Computed values

formula & symmetry & system & experiment & method & remark & result \\
\hline
TiO2 & Pnma & +1.5% shear strain between [100] and [010] & unstrained TiO2 (phase not stated): static permittivity 100 (typical value) & DFT-r2SCAN & - & ε(0) 12.6 \\
ZrNb2CN2 & Immm, no. 71 & - & - & MACE-MPA-0 (machine-learned potential) & without LO-TO splitting & highest Γ-point phonon frequency 536 1/cm \\
Zn2SSe & P-4m2, no. 115 & -1.5% isotropic strain within the (110) plane & - & Stillinger-Weber (force field) & - & elastic strain energy 3.827 meV/atom; mean in-plane stress (negative in compression) -1.921 GPa \\
InAlO3 & Pm-3m, no. 221 & - & - & r2SCAN+rVV10 & - & N(E) within ~0.2 eV of E_F 0.160 states/eV per atom; G_Hill 106.2 GPa; Young's modulus (Voigt–Reuss–Hill average) 272.6 GPa; single-crystal elastic constant C11 334.9 GPa; single-crystal elastic constant C12 147.9 GPa; single-crystal elastic constant C44 115.6 GPa \\
Li2SrSnS4 & I-42m, no. 121 & +2.4% uniaxial strain parallel to [100] & - & DFT-r2SCAN & - & ε(0) 10.3 \\
Hf3Zr4N7 & C2/m & +1% biaxial strain in the (100) plane & - & DFT (LDA) & - & volume 11.6 Å3/atom \\
Ag2Cu3InSn2 & Pm & - & - & PET-MAD-S 1.6 (machine-learned potential) & - & volume 17.9 Å3/atom \\
InSb & Pmmn & -3% uniaxial strain along [010], other dimensions held & - & PET-OMAD-S (machine-learned potential) & - & elastic strain energy 9.880 meV/atom; uniaxial normal stress (compression negative) -4.198 GPa \\
MoNbS4 & P-6m2 & +2.4% biaxial strain in the (0001) plane & - & GFN1-xTB (tight binding) & - & volume 17.8 Å3/atom \\
Sn2GeSeTe2 & P3m1, no. 156 & +0.5% isotropic strain within the (0001) plane & - & DFT (LDA) & doubtful: the gap is so narrow that the bands may be inverted & hole effective mass (harmonic mean over directions) 0.155 mₑ \\
Ru9Pt & P-6m2, no. 187 & 3 GPa & - & optB88-vdW & - & N(E) within ~0.2 eV of E_F 0.882 states/eV per atom \\
ZrSeTe & - & 2D sheet, uniaxial strain of -1.6% in the sheet plane, transverse to the shortest primitive vector & - & DFT-PBE & - & N(E) within ~0.2 eV of E_F 0.288 states/eV per atom \\